compound & symmetry & theory & remark & magnetic moment per atom [μ_B/atom] \\
\hline
gold antimonide (AuSb2) & Pa-3 & r2SCAN+rVV10 & - & 0.00 \\
zirconium tantalum silicide (ZrTaSi) & I4/mmm & r²SCAN & - & 0.00 \\
NaInTe2 & I4/mcm & r²SCAN & - & 0.00 \\
barium praseodymium palladium oxide (BaPr2PdO5) & P4/mbm & r²SCAN & 4f moments left out & 0.00 \\
barium cobalt silicide (BaCo2Si2) & I4/mmm & r²SCAN & - & 0.00 \\
HoSBr & Pmmn & optB86b-vdW & 4f moments left out & 0.00 \\
silver copper tantalum telluride (Ag2CuTaTe4) & P-42m & r²SCAN & - & 0.00 \\
HoPtIn intermetallic & P-62m & r²SCAN & 4f moments left out & 0.00 \\
scandium molybdenum rhenium oxide (Sc15Mo8ReO48) & Fmm2 & HSEsol & the magnetic order is undecided & 0.06 \\
Heusler SnTiNi2 & - & r²SCAN & - & 0.00 \\
zirconium nickel germanide (ZrNiGe) & P-62m & r²SCAN & - & 0.00 \\
Ca3La2Pb3 intermetallic & P63/mcm & r²SCAN & - & 0.00 \\